First-principles data

ferroelectric Pca2_1 Hf0.5Zr0.5O2(111) film sandwiched between Ru(0001) electrodes under short-circuit conditions, 6 cation planes thick, ordered alloy, hcp Ru strained to fit the film, abrupt single-domain model, polarization counted from cubic fluorite, with 1/2 O removed and 1/2 F added for each outermost cation at its top interface, polarized toward the top interface by r2SCAN+rVV10 (remark: not checked against measurements) → electric field across the film thickness (negative when opposing the polarisation) 0.7 MV/cm
ferroelectric Pca2_1 Hf0.5Zr0.5O2(001) film sandwiched between W(110) electrodes under short-circuit conditions, 8 cation planes thick, ordered alloy, bcc W strained to fit the film, abrupt single-domain model, polarization counted from cubic fluorite, with 1/2 O added and 1/2 H added for each outermost cation at its top interface, polarized away from the top interface by RPBE on r2SCAN+rVV10 geometries (remark: not checked against measurements) → electric field across the film thickness (negative when opposing the polarisation) 1.2 MV/cm